First-principles data

compound & space group & case & theory & result \\
\hline
CrNbO$_4$ & I4$_1$md, no. 109 & - & r2SCAN+U & density 5.30 g/cm³; energy above competing phases 8 meV/atom \\
KNaZnB$_2$O$_5$ & P-1, no. 2 & - & r2SCAN & volume 13 Å³/atom \\
BaSr$_4$ZnBeTiN$_6$ & P4/nmm, no. 129 & - & r2SCAN & density 4.67 g/cm³; energy above competing phases 34 meV/atom; cohesive energy 4.46 eV/atom \\
Be$_{27}$S$_{26}$ & F-43m, no. 216 & - & r2SCAN & shear modulus 66 GPa; Young's modulus 160 GPa \\
CsLaTaNbO$_7$ & Cm, no. 8 & - & HSE06 & calculated band gap 3.5 eV \\
NaNi$_2$CoO$_6$ & P2/m, no. 10 & - & r2SCAN+U+rVV10 & shear modulus 43 GPa; Young's modulus 109 GPa \\
YCu$_2$As$_2$ & P-3m1, no. 164 & no spin & r2SCAN+rVV10 & bulk modulus 100 GPa \\
B2 LuIr(211) slab & Pm-3m, no. 221 & - & r2SCAN & surface energy 2.0 J/m2 \\